D019 YAl3 (space group No. 194), neutral v_{Al} defect, 24-atom supercell, Y-rich conditions
functional: LAK
remark: doubtful: it includes the strain energy of another functional's geometry
formation energy E_f: 1.09 eV

Ti3WCN (space group No. 44), neutral C_{i} defect, 30-atom supercell, referenced to the pure elements
functional: PET-OMat-S (machine-learned potential)
formation energy E_f: -1.66 eV

Mg3Cd3S3Te2Se (space group No. 157), neutral Se_{Te} defect, 36-atom supercell, referenced to the pure elements
functional: PBE
formation energy E_f: -0.74 eV

ordered Hf0.5Zr0.25Ti0.25Si2 (space group No. 6), neutral Zr_{Hf} defect (site 2 of 2), 24-atom supercell, referenced to the pure elements
functional: PET-OMat-S (machine-learned potential)
formation energy E_f: -0.27 eV

Fe3CoPt5Ni3 (space group No. 10), neutral Pt_{Ni} defect (next to 1 Co, 4 Fe and 7 Pt), 24-atom supercell, referenced to the pure elements
functional: PET-OMat-S (machine-learned potential)
formation energy E_f: 0.07 eV

Si2CGe (space group No. 115), neutral C_{i} defect, 32-atom supercell, referenced to the pure elements
functional: PBE
formation energy E_f: 0.75 eV

2H-MoS2, neutral v_{S} defect, Mo-rich chemical potentials, 24 atoms per supercell, biaxial ε∥ = +0.75% in (0001)
functional: PBE+D3(BJ)
formation energy E_f: 1.89 eV

HfZr2N3 (space group No. 10), neutral N_{i} defect, 24-atom supercell, referenced to the pure elements
functional: PBE
formation energy E_f: 2.96 eV